formula	system	method	remark	energy relative to 0.875 perovskite CaTiO3 + 0.125 rock-salt CaO [meV per formula unit]
perovskite CaTiO3 with 1 Ti vacancy and 2 O vacancies in 8 formula units	lowest arrangement found, stress-free	HSE06 on r2SCAN+rVV10 geometries	not checked against measurements	387.3